Computed values

corundum (Al2O3), C–Si complex (C_Al–Si_Al), charge state +2, C3 symmetry; r2SCAN; mean C–O distance over 3 neighbors of the defect C atom in a 80-site cell with one k-point 1.299 Å; mean Si–O distance over 3 neighbors of the defect Si atom in a 80-site cell with one k-point 1.774 Å; net spin magnetic moment 0 μB